Boltzmann equation in PET-MAD, on a structure that the potential relaxed and DFT didn't gives Al2SiO5 (P-1, #2) (temperature: 600) an average phonon thermal conductivity at 600 K from Boltzmann transport with an ML potential of 9.80 W/mK, a lattice thermal conductivity along the most conductive direction at 600 K from the Boltzmann transport equation with a machine-learned potential of 11.05 W/mK, a phonon thermal conductivity κph in the direction where it is lowest, from the Boltzmann equation with an ML potential at 600 K of 8.92 W/mK, a max-to-min anisotropy ratio of the phonon thermal conductivity at 600 K from BTE calculations with a machine-learned force field of 1.24, a MLIP-BTE average κ_lat at 600 K with no isotope scattering of 9.81 W/mK and an average phonon linewidth as a percentage of frequency at 600 K from a BTE calculation with a machine learning potential (MLP) of 1.98 %. Boltzmann equation in r2SCAN+rVV10 predicts that Au2SbAsTe2 (Cc, #9) (temperature: 300) has a Tr(κL)/3 at room temperature from DFT (r2SCAN) and the Boltzmann transport equation of 2.69 W/mK, a smallest eigenvalue of the κL tensor at room temperature (r2SCAN-BTE) of 1.49 W/mK, a max-to-min anisotropy ratio of the phonon thermal conductivity at room temperature from r²SCAN BTE calculations of 2.40, an average frequency-normalised phonon linewidth at room temperature (Boltzmann transport, r2SCAN) of 1.08 % and a wave-like tunneling fraction of the lattice thermal conductivity at room temperature from the Boltzmann transport equation with r2SCAN of 2.04 %. hybrid DFT (HSE06) predicts that TlAl3Te5 (R32, #155) has a calculated direct gap Eg^dir of 2.08 eV. r2SCAN+rVV10 predicts that HfTeS (C2/m, #12) has a volume of 27 Å^3/atom. r2SCAN+rVV10 gives PtTe3 (C2/m) a mass per unit volume of 9.16 g/cm3, a cohesive energy of 3.60 eV per atom and a N(EF) of 0.561 per eV per atom. HSE06 with spin-orbit coupling predicts that Hf3ZrO8 (I-42m, #121) has a ΔEg (smallest vertical gap minus band gap, HSE06 with SOC) of 0.04 eV and a decrease in the HSE06 bandgap on including SOC of 0.00 eV. r2SCAN+rVV10 gives a (001) slab of CsIn3Sb2Te2 (I-4m2, #119) (remark: may be polar) a surface energy of 0.6 J/m². Boltzmann equation in r2SCAN, with Al's mass set to 1 predicts that LiTaIrAl (F-43m, #216) (temperature: 300, mass of: Al, mass: 1.0) has a relative coherence contribution to the lattice thermal conductivity at room temperature (BTE, r2SCAN, one element's mass changed) of 0.36 %, a 4-phonon to total scattering rate ratio τ_4ph⁻¹/τ_tot⁻¹ for heat-carrying modes with one element's mass rescaled (phonon BTE, r2SCAN, 300 K) of 12.0 %, a mean free path above which phonons carry half of the heat at room temperature (Boltzmann transport equation, r²SCAN, altered mass for one element) of 173.4 nm, an a-axis lattice thermal conductivity κ_lat at room temperature with mass substitution on one element (r2SCAN, phonon BTE) of 65.63 W/mK, a κL along b at room temperature (r2SCAN, phonon BTE, modified mass for one element) of 65.63 W/mK and a lattice thermal conductivity along the c axis at room temperature (BTE, r2SCAN, one element's mass modified) of 65.63 W/mK. HSE06 with spin-orbit coupling where it matters, at 300 K gives AlSiS (R-3m, #166) an electron density-of-states effective mass (HSE06) of 1.69 m₀. hybrid DFT (HSE06) predicts that LiMg2Be8AlN8 (C2/m) has a calculated band gap of 5.5 eV. r2SCAN+rVV10 gives Mo2C8O2NCl4 (Cmmm, #65) a volume of 14 Å^3/atom. r2SCAN+rVV10 predicts that Li2Sr5Ca10Si4S18 (P3m1, #156) has a bulk modulus K of 61 GPa. r2SCAN+U predicts that Cs2HfMo3O12 (R32) has a mass per unit volume of 5.32 g/cm3. DFT (r2SCAN) predicts that Os2IrSi4 (I41/a, #88) has a modulus of rigidity (G) of 100 GPa and an elastic modulus (E) of 259 GPa. DFT (r2SCAN) gives a (21-30) slab of PdZn5 (P-62m, #189) a surface energy of 1.0 J/m². r2SCAN+U, quasi-harmonic to first order gives Li7V2O6F3 (C2/m, #12) an orientation-averaged CLTE at room temperature calculated with r²SCAN+U of 23.5 10⁻⁶/K, a mode-averaged Gruneisen parameter ⟨γ⟩ at room temperature calculated with r²SCAN+U of 1.74 and a (∂p/∂T)_V (300 K, r2SCAN+U) of 6.53 MPa/K. DFT (r2SCAN) gives Ba2La2Nd2Mg3HfTa2O18 (P21/c, #14) a r2SCAN phonon thermal conductivity in the a direction at 600 K from Boltzmann transport theory of 1.40 W/mK, a b-axis κl at T = 600 K obtained by solving the BTE with the r²SCAN functional of 1.29 W/mK, a lattice thermal conductivity along the c axis at 600 K (BTE, r2SCAN) of 1.43 W/mK, a Λ at κ_cum/κL = 0.5 (r2SCAN phonon BTE, 600 K) of 11.9 nm, an average LTC at 600 K excluding isotope scattering, from r2SCAN Boltzmann transport calculations of 1.37 W/mK and a Γ_4ph/Γ_total of heat-carrying phonons at 600 K (r2SCAN, BTE) of 18.4 %. DFT (r2SCAN) predicts that YSi9O2 (P-3m1) (temperature: 300) has a κL along the highest-κ direction at room temperature (r2SCAN, BTE) of 23.94 W/mK, an average LTC at room temperature excluding isotope scattering, from r2SCAN Boltzmann transport calculations of 19.47 W/mK, a Γ_4ph/Γ_total of heat-carrying phonons at room temperature (r2SCAN, BTE) of 8.3 %, a Λ at κ_cum/κL = 0.5 (r2SCAN phonon BTE, 300 K) of 39.2 nm, a r2SCAN phonon thermal conductivity in the a direction at room temperature from Boltzmann transport theory of 23.94 W/mK and a b-axis κl at room temperature obtained by solving the BTE with the r²SCAN functional of 23.94 W/mK. DFT (r2SCAN) predicts that HoIr3B2 (P6/mmm, #191) has a mass per unit volume of 15.91 g/cm3, a decomposition energy ΔEd (compound minus competing phases) of 3 meV atom⁻¹ and a N(EF) of 0.28 per eV per atom. hybrid DFT (HSE06) gives MgBe2S3 (P-4m2) a magnetization M of 0.0 μB per atom. DFT (r2SCAN) predicts that Cu4Zn3Ga (R-3m, #166) has a mass per unit volume of 8.58 g/cm3, a decomposition energy ΔEd (compound minus competing phases) of 20 meV atom⁻¹, a cohesive energy of 2.95 eV per atom and a N(EF) of 0.21 per eV per atom. hybrid DFT (HSE06) gives BaCaSn2Te2O12 (P312, #149) (temperature: 300) a HSE06 BTE lattice thermal conductivity κL in the best-conducting direction at room temperature of 7.30 W/mK, an orientation-averaged phonon thermal conductivity at room temperature excluding phonon-isotope scattering (BTE with the HSE06 hybrid functional) of 5.71 W/mK, a HSE06-BTE ratio of four-phonon to total scattering for heat-conducting modes at room temperature of 5.6 %, a κ-weighted median phonon MFP (HSE06, BTE, 300 K) of 30.6 nm, a phonon thermal conductivity along a at room temperature from the BTE with HSE06 force constants of 7.30 W/mK and a lattice contribution to the thermal conductivity along b at room temperature (Boltzmann transport, HSE06 hybrid functional) of 7.30 W/mK. G0W0 with the Bethe-Salpeter equation (from r2SCAN) predicts that CoTa9O24 (P1, #1) has a lowest zero-momentum exciton energy EX (G0W0/BSE) of 0.98 eV and a binding energy Eb of the lowest singlet exciton (G₀W₀ bands) of 1.82 eV. hybrid DFT (HSE06) gives Ag2InIrO4 (P-31m, #162) a magnetization M of 0.0 μB per atom.